Computed values

Calculations on a Ga atom (bonded to 4 O; 3.96 Å from the defect) at interstitial H (charge -1; as H on metal; nearest metals Ga at 1.6 Å, In at 2.3 Å, Zn at 2.7 Å, In at 2.8 Å and In at 3.3 Å) in amorphous oxide with a metal composition of In:Ga:Zn = 3:2:1 with r²SCAN (remark: such values missed their lab check; a learned potential made the glass; usually not the lowest form at this charge) yield a ⁷¹Ga NMR quadrupolar coupling parameter C_Q of -13.7 MHz and a quadrupolar asymmetry parameter η_Q of 0.43.

Calculations on a Ga atom (bonded to 4 O; 3.37 Å from the defect) at interstitial H (charge -1; as H on metal; nearest metals Ga at 1.5 Å, Ga at 2.6 Å, Ga at 3.4 Å, Ga at 3.4 Å and Ga at 3.5 Å) in amorphous Ga2O3 with r²SCAN (remark: such values missed their lab check; a learned potential made the glass; usually not the lowest form at this charge) yield a ⁷¹Ga NMR quadrupolar coupling parameter C_Q of -23.7 MHz and a quadrupolar asymmetry parameter η_Q of 0.46.

With LAK on r2SCAN geometries, we obtain for a Ga atom (bonded to 4 O; to 5 O without the defect; 3.37 Å from the defect) at an O vacancy with one H 2.9 Å away (charge -1; as H on metal; the missing O was bonded to 3 Ga; the metals nearest to the vacant site are Ga at 1.6 Å, Ga at 1.6 Å, Ga at 2.1 Å, Ga at 3.4 Å and Ga at 3.4 Å) in amorphous Ga-Zn oxide (Ga:Zn = 5:1) (remark: such values missed their lab check; a learned potential made the glass; metals trap two of the electrons) a ⁷¹Ga NMR quadrupolar coupling parameter C_Q of 16.8 MHz.

With LAK on r2SCAN geometries, we obtain for a Ga atom (bonded to 4 O; 2.38 Å from the defect) at an O vacancy holding one H (charge +1; as H on metal; the missing O was bonded to 1 In, 2 Ga and 1 Zn; nearest metals Ga at 2.0 Å, Zn at 2.1 Å, In at 2.3 Å, Ga at 2.4 Å and Ga at 3.4 Å) in amorphous oxide with a metal composition of In:Ga:Zn = 2:3:1 (remark: such values missed their lab check; a learned potential made the glass; includes a lasting rearrangement of the glass) a ⁷¹Ga NMR quadrupolar coupling parameter C_Q of -16.7 MHz.